Computed values

formula & symmetry & system & method & remark & result \\
\hline
NiPo & P63/mmc & - & DFT-PBEsol & - & density of states within about 0.4 eV of the Fermi level 0.629 states/eV per atom \\
La2Pd3Ga4Sn & P-4m2 & neutral La-on-Ga antisite (site 3 of 3), 30-atom cell & DFT-r2SCAN & - & density of states within about 0.4 eV of the Fermi level 0.485 states/eV per atom \\
FePd7 intermetallic & Fm-3m & neutral N in an interstitial position, supercell size: 32 atoms & MS-PBEl & - & density of states within about 0.4 eV of the Fermi level 1.066 states/eV per atom; spin polarisation near the Fermi level -31.12 %; net spin moment of the cell 21.34 μB; largest spin moment on one atom 3.508 μB \\
SrGa2Al6 intermetallic & P4/mmm & neutral Ga vacancy defect, supercell size: 36 atoms & DFT-HSE06 & doubtful & density of states within about 0.4 eV of the Fermi level 0.331 states/eV per atom \\
rutile vanadium dioxide & - & Se substitutional on O, 6.25% Se doping & DFT-PBEsol & doubtful: the cell isn't fully relaxed & density of states within about 0.4 eV of the Fermi level 0.503 states/eV per atom; spin polarisation near the Fermi level 37.90 %; net spin moment of the cell 3.795 μB; largest spin moment on one atom 1.034 μB \\
YPd5Al2 intermetallic & Fmmm & Ni substitutional on Al, 1 of 8 replaced & DFT-HSE06 & - & density of states within about 0.4 eV of the Fermi level 0.292 states/eV per atom \\
Ti2NbAl5 intermetallic & I4/mmm & - & DFT-HSE06 & - & density of states within about 0.4 eV of the Fermi level 0.417 states/eV per atom \\
PtAu4Ag intermetallic & Cmc21 & - & DFT-r2SCAN & - & density of states within about 0.4 eV of the Fermi level 0.323 states/eV per atom \\
Pt2Al3 intermetallic & P-3m1 & Ta substitutional on Pt, 1 of 18 replaced & HISS & - & density of states within about 0.4 eV of the Fermi level 0.183 states/eV per atom \\
calcite-type titanium borate & - & neutral O vacancy defect, supercell size: 40 atoms & DFT-PBEsol & - & density of states within about 0.4 eV of the Fermi level 0.513 states/eV per atom; spin polarisation near the Fermi level 96.36 %; net spin moment of the cell 8 μB; largest spin moment on one atom 0.824 μB \\
MgCu8In3 intermetallic & Cm & - & optB88-vdW & - & density of states within about 0.4 eV of the Fermi level 0.346 states/eV per atom \\
hafnium ditelluride & P63mc & - & HISS & doubtful & density of states within about 0.4 eV of the Fermi level 0.086 states/eV per atom \\
Pd13In3 intermetallic & Amm2 & neutral Pd vacancy defect (site 2 of 7), supercell size: 32 atoms & DFT-r2SCAN & - & density of states within about 0.4 eV of the Fermi level 0.773 states/eV per atom \\
Fe2Pt2Cu3Ni3 intermetallic & Pm & - & DFT-PBEsol & - & density of states within about 0.4 eV of the Fermi level 1.073 states/eV per atom; spin polarisation near the Fermi level -32.53 %; largest spin moment on one atom 2.721 μB; energy of mixing from FePtNi3 and FePtCu3 in the R3m structure 14.57 meV/atom \\
Ga3Al3N5As & P3m1 & neutral F in an interstitial position, supercell size: 48 atoms & DFT-r2SCAN & - & density of states within about 0.4 eV of the Fermi level 0.061 states/eV per atom \\
hafnium zirconium titanium nitride Hf2ZrTi5N8 & R3m & - & DFT-r2SCAN & - & density of states within about 0.4 eV of the Fermi level 0.370 states/eV per atom \\